Computed values

PET-MAD-S 1.6 (machine-learned potential) run on rhombohedral WSiC₂ in R3m finished: energy of formation = 0.21 eV/atom
PBEsol run on CdSiO3 in R32 (remark: doubtful) finished: hole mass (harmonic mean over directions) = 1.266 m_e
rev-vdW-DF2 run on monoclinic WCr₃O₁₂ in Pm, +3.6% biaxial strain in the (001) plane, other dimensions held finished: energy relative to the unstrained cell = 9.996 meV/atom, mean in-plane stress, positive in tension = 3.760 GPa
PBEsol run on trigonal Ge₃Si in P3m1, -1.5% uniaxial strain along [0001] finished: mean transverse strain = 0.219 %
PBEsol run on orthorhombic Ca₂ZnO₃ in Immm, +2.4% biaxial strain in the (001) plane finished: energy relative to the unstrained cell = 11.23 meV/atom, mean in-plane stress, positive in tension = 5.880 GPa
PBEsol run on monoclinic TaV₃Si₃Ge in Pm finished: density = 7.338 g/cm³, mean distance to the nearest neighbour = 2.524 Å, lattice constant a = 4.691 Å, lattice constant b = 3.018 Å, lattice constant c = 7.842 Å, β of the conventional cell = 90.08 °
PBE run on tetragonal cobalt disilicide in I4/mmm finished: density of states within about 0.2 eV of the Fermi level = 0.359 states/eV per atom, mean Fermi velocity = 5.795 10⁵ m/s, shear modulus (Hill average) = 74.11 GPa, Young's modulus (Hill average) = 194.3 GPa, energy relative to the fluorite structure = 357.4 meV/atom; vs experiment: CoSi2 (Fm-3m): Young's modulus = 160 GPa
PBE run on monoclinic HfFe₅Sn₂Ge₂ in Cm, +2% biaxial strain in the (100) plane finished: volume = 16.7 Å³/atom
HSE06@PBE run on orthorhombic SnSi₂O₆ in C222, on the lattice of GeSi2O6 finished: calculated smallest direct gap = 5.219 eV
optB86b-vdW run on cubic lanthanum aluminate in Pm3̄m, -1% biaxial strain in the (001) plane finished: energy relative to the unstrained cell = 2.912 meV/atom, mean in-plane stress, positive in tension = -4.102 GPa
rev-vdW-DF2 run on monoclinic TaMoS₄ in Pm finished: density of states within about 0.2 eV of the Fermi level = 0.447 states/eV per atom
PBE run on trigonal aluminum antimonate in P3₁21, at 1.5 GPa finished: volume = 15.4 Å³/atom
PET-OMAD-S (machine-learned potential) run on CsBiF4 in R-3m, +1.5% shear strain between [0001] and [1-100] finished: energy relative to the unstrained cell = 0.248 meV/atom, shear stress = 0.272 GPa
AM05 run on cubic iron platinum in Pm3̄m (remark: not the ground state) finished: net moment = 1.72 μB/atom; vs experiment: FePt (L1_0, P4/mmm): saturation moment per atom = 1.7 μB (approximate value, magnetometry)
PET-MAD-S 1.6+D3(BJ) (machine-learned potential) run on hexagonal InGaSSe in P6̄m2 finished: energy of formation = -0.70 eV/atom
PBE run on rhombohedral CdZnO₂ in R3m, +2% biaxial strain in the (0001) plane finished: lowest optical phonon at the zone centre (negative if imaginary) = 64.70 cm⁻¹
GFN1-xTB (tight binding) run on orthorhombic InGa₂As₃ in Imm2, -0.5% biaxial strain in the (010) plane finished: energy relative to the unstrained cell = 0.396 meV/atom, mean in-plane stress, positive in tension = -0.521 GPa
PBE run on tetragonal ReMoO₆ in P42₁2 finished: density of states within about 0.4 eV of the Fermi level = 0.164 states/eV per atom
PBEsol run on rhombohedral GeSb₂SeTe₃ in R3m, -1.2% uniaxial strain along [0001] finished: energy relative to the unstrained cell = 0.595 meV/atom, uniaxial stress, positive in tension = -0.498 GPa
PBE0@PBE run on Ge5SnN8 in I-4 finished: calculated smallest direct gap = 3.486 eV
PBE+D3(BJ) run on monoclinic Sn₂S₃Se in Cm finished: hole mass (harmonic mean over directions) = 0.944 m_e
optB88-vdW run on cubic double perovskite barium magnesium tungstate, +1.6% biaxial strain in the (001) plane finished: calculated smallest direct gap = 2.814 eV
MACE-MPA-0 (machine-learned potential) run on Mo2Co3Pd3 in Pmmm finished: shear modulus (Hill average) = 108.9 GPa, Young's modulus (Hill average) = 279.7 GPa
r2SCAN+rVV10 run on monoclinic chromium(II) bromide in C2/m, at 6 GPa (remark: not the ground state) finished: net moment = 1.33 μB/atom